crystal, space group, method, formation energy from the elements [eV atom⁻¹]
LiSrLa3ZnSb2O12, "P2_1, No. 4", r2SCAN meta-GGA, -2.71
W3B, Cmcm, r2SCAN meta-GGA, -0.12